DFT results

Compound & Space group & Case & Functional & Result \\
\hline
B$_{8}$Ba$_{4}$Br$_{3}$Ga$_{2}$NaO$_{18}$ & P4$_{2}$nm, No. 102 & - & r2SCAN & static permittivity 7.7 \\
Ag$_{2}$CaO$_{12}$Sc$_{2}$SiV$_{2}$ & I4$_{1}$/acd, No. 142 & temperature: 300 & r2SCAN & share of the heat-carrying phonons' scattering that is by four-phonon collisions at 300 K by the Boltzmann equation in r2SCAN 14.5 %; free path beyond which half of the heat is carried at 300 K by the Boltzmann equation in r2SCAN 1.5 nm \\